Simulation summary

Calculations on a Mn_{Co} center (site 3 of 5) in Ni4Co5Ru in Pm (x_Mn = 10%) with r²SCAN yield a unit-cell parameter a of 4.312 angstrom, a unit cell dimension b of 4.080 angstrom, a c-axis length of 6.683 angstrom, an average of the 12 shortest interatomic distances from the doping site of 2.526 angstrom and a change in average atomic volume of 1.133 %.